AgReO4 (I41/a, No. 88); r²SCAN; D_calc: 7.12 g/cm^3; decomposition energy (negative if stable): -147 meV/atom; cohesive energy per atom: 4.99 eV/atom [experiment: density 7.05 g/cm³ (298 K)]
KBa2Au2Bi (P-3m1); r2SCAN+rVV10; D_calc: 7.66 g/cm^3; decomposition energy (negative if stable): 88 meV/atom; cohesive energy per atom: 3.36 eV/atom; total DOS at the Fermi energy: 0.03 per eV per atom
IrTeBr (P213, No. 198); optB86b-vdW; D_calc: 9.85 g/cm^3; total DOS at the Fermi energy: 0.935 per eV per atom
ScPb2 (Cmcm); r²SCAN; D_calc: 9.75 g/cm^3; decomposition energy (negative if stable): 38 meV/atom; cohesive energy per atom: 3.53 eV/atom; total DOS at the Fermi energy: 0.54 per eV per atom
Hf2FeCo3Si4 (P-4m2, No. 115); r²SCAN; D_calc: 8.86 g/cm^3; decomposition energy (negative if stable): 17 meV/atom; cohesive energy per atom: 5.66 eV/atom; total DOS at the Fermi energy: 0.38 per eV per atom
Mn2P3 (Pcca); r²SCAN; D_calc: 5.15 g/cm^3; decomposition energy (negative if stable): 162 meV/atom; cohesive energy per atom: 3.65 eV/atom; total DOS at the Fermi energy: 0.19 per eV per atom
Ag5Pb2O6 (P-31m, No. 162); r²SCAN; D_calc: 8.95 g/cm^3; decomposition energy (negative if stable): 55 meV/atom; cohesive energy per atom: 3.36 eV/atom; total DOS at the Fermi energy: 0.09 per eV per atom
NaBe2H5 (P321, No. 150); r²SCAN; D_calc: 1.01 g/cm^3; cohesive energy per atom: 2.73 eV/atom
LiReO4 (P1, No. 1); GGA-PBE; D_calc: 2.36 g/cm^3; decomposition energy (negative if stable): 30 meV/atom; cohesive energy per atom: 5.56 eV/atom [experiment: LiReO4 (P-1): density 4.81 g/cm³]
Sr2NH2(NH2) (Imm2, No. 44); r²SCAN; D_calc: 2.95 g/cm^3; decomposition energy (negative if stable): 68 meV/atom; cohesive energy per atom: 3.46 eV/atom
LiBa2As (P63/mmc, No. 194); GGA-PBE; D_calc: 3.83 g/cm^3; cohesive energy per atom: 2.78 eV/atom; total DOS at the Fermi energy: 0.77 per eV per atom
Ba2ZnP2 (Ibam, No. 72); r²SCAN; D_calc: 4.66 g/cm^3; decomposition energy (negative if stable): -53 meV/atom; cohesive energy per atom: 3.57 eV/atom